## rock-salt caesium chloride, S-for-Cl substitution, 1 out of 16
PBE results
lattice parameter along the a axis: 7.083 Å
average distance from the dopant site to its 6 nearest neighbors: 3.572 Å
volume change per atom: 0.310 %

## (11-20) Al4AsPSb2 surface (R3m), film thickness 10.5 Å
HSE06 results
calculated energy band gap: 1.16 eV

## ordered Ta0.4Nb0.6N (P-6m2)
r2SCAN+D3(BJ)-ATM results
density of electronic states g(E) within roughly 0.4 eV on either side of the Fermi level: 0.074 states/eV per atom

## GeSc2Te4 (I-4m2), Sn-for-Sc substitution (site 2 of 2), 1 out of 10
PBE results
remark: doubtful: the cells may differ in a second way, such as a distortion that only some of them made, so their differences needn't come from the stated change
lattice parameter along the a axis: 5.936 Å
lattice parameter c: 11.88 Å
volume change per atom: 1.634 %

## (11-20) ordered In0.6Ga0.4As surface (Cm), film thickness 8.4 Å
PBEsol results
ionization potential (IP): 4.95 eV

## stannite Cu2CdSnSe4 (I-42m)
B3LYP results
calculated energy gap between occupied and unoccupied states: 0.829 eV

## niobium(III) nitride, (10-10)-oriented film, approximately 10 Å thick, with Zr on the outermost Nb sites
PBEsol results
mean NN distance: 2.166 Å
distance between the outermost atomic planes: 9.197 Å
separation between a replacement atom and the closest atom in the rest of the thin film: 2.164 Å

## (10-10) ordered Ge0.75Si0.25 surface (P63mc), H-capped slab of thickness 6.9 Å
PBEsol results
EA: 3.55 eV